DFT results

Compound  System  Theory  Remark  Log10 of an upper bound on the high-pressure rate constant in s⁻¹ (200 °C)  Log10 of an upper bound on the high-pressure rate constant in s⁻¹ (300 °C)  Log10 of an upper bound on the high-pressure rate constant in s⁻¹ (400 °C)
gas-phase reaction AlCl2(acac) → AlCl2 + acac  acac: acetylacetonato  a collision-limit estimate on r2SCAN-D4//PBE0-D3(BJ)  not checked against measurements  -42.1  -31.0  -23.3
gas-phase reaction Ge(Me-amd)2 → Ge(Me-amd) + Me-amd  Me-amd: N,N'-dimethylacetamidinato  a collision-limit estimate on ωB97M-V//PBE0-D3(BJ)  not checked against measurements  -12.2  -6.4  -2.4